## ZnCePN (R-3m)
DFT-r2SCAN results
band gap pressure coefficient: 23.2 meV/GPa
calculated derivative of the band gap with respect to ln V: -2.42 eV
calculated aV (lowest direct gap): -2.72 eV
bulk modulus: 104 GPa

## C10H8MnO6 (C2/c)
r²SCAN+rVV10 results
band gap pressure coefficient: 75.2 meV/GPa
calculated derivative of the band gap with respect to ln V: -0.78 eV
calculated aV (lowest direct gap): -0.78 eV
fractional change in magnetic moment per fractional change in volume: 0.06
bulk modulus: 10.3 GPa

## Si3Cl8 (F-43c)
r²SCAN+rVV10 results
band gap pressure coefficient: -48.3 meV/GPa
calculated derivative of the band gap with respect to ln V: 0.43 eV
calculated aV (lowest direct gap): 0.43 eV
bulk modulus: 8.8 GPa

## TaInBaO5 (C2/c)
DFT-r2SCAN results
band gap pressure coefficient: 67.3 meV/GPa
calculated derivative of the band gap with respect to ln V: -5.64 eV
calculated aV (lowest direct gap): -5.52 eV
bulk modulus: 83.8 GPa

## BaCaMgAsP (Cmc21)
r²SCAN+rVV10 results
band gap pressure coefficient: -71.0 meV/GPa
calculated derivative of the band gap with respect to ln V: 3.11 eV
calculated aV (lowest direct gap): 2.75 eV
bulk modulus: 43.8 GPa

## GdScO3 (P63/mmc)
DFT-r2SCAN results
band gap pressure coefficient: 1.6 meV/GPa
calculated derivative of the band gap with respect to ln V: -0.26 eV
calculated aV (lowest direct gap): -0.26 eV
fractional change in magnetic moment per fractional change in volume: 0.02
bulk modulus: 161 GPa

## C8H12HgN2S2 (C2/c)
r²SCAN+rVV10 results
band gap pressure coefficient: -46.2 meV/GPa
calculated derivative of the band gap with respect to ln V: 0.76 eV
calculated aV (lowest direct gap): 0.72 eV
bulk modulus: 16.4 GPa

## cubic La2O3 (Ia-3)
DFT-r2SCAN results
band gap pressure coefficient: 3.2 meV/GPa
calculated derivative of the band gap with respect to ln V: -0.38 eV
calculated aV (lowest direct gap): -1.05 eV
bulk modulus: 119 GPa
expt.: La2O3 (A-type hexagonal, P-3m1): bulk modulus 113 GPa